DFT results

Compound, Symmetry, System, Functional, Remark, Result
double perovskite Ba2ScTaO6, Fm-3m, -, LDA, -, average volume per atom 13.4 A^3/atom
Pb2Sn2HgS5, Cm, "(010) surface, 8.3 Å film", HISS+SOC, doubtful: it includes the strain energy of another functional's geometry, γ_surf 0.07 J m⁻²
InPt3, #194, -, r2SCAN+rVV10, -, formation energy per atom -0.39 eV/atom
Cu2BaSi, #59, -, GGA-PBEsol, -, lowest ω_opt(Γ) (< 0 if imaginary) 51.31 cm^-1
Y6Sb5Se, #12, -, GGA-PBEsol, without LO-TO splitting, ω_max(Γ) 186 cm^-1
Mg8O2AsS5, Cm, far pair, PBEsol+D3, -, computed widest gap in the density of states around EF 1.500 eV; computed energy gap between occupied and unoccupied states 0.107 eV
mullite-type Al4Bi2O9, -, "chromium substituting for aluminum (Cr_Al) (4-fold site), substitution level 1/8", PBEsol+SOC, -, total spin magnetic moment of the cell 2.982 Bohr magnetons; largest single-site spin moment (m_max) 2.593 Bohr magnetons; max. abs. orbital moment on a single atom 0.068 Bohr magnetons
WTa2ZrC4, #12, -, r²SCAN, -, average distance d_avg from Ta to the 6 nearest atoms 2.228 Å
(001)-oriented PtMo5Nb6 surface, #71, t_film = 13.5 Å, r²SCAN, -, γ_surf 3.00 J m⁻²
Nb2SrBa3O9, #164, "rubidium substituting for barium (Rb_Ba) (12-fold site), substitution level 1/9", HSE, doubtful: it includes the strain energy of another functional's geometry, substitution energy 5.48 eV
(110)-oriented Ag2CaTeSe4 surface, #74, t_film = 11.3 Å, HSE, -, computed VBM–CBM gap 0.16 eV
LaPt3Sb, I4mm, "(100) surface, 10.4 Å film", HSE, -, computed VBM–CBM gap 0.00 eV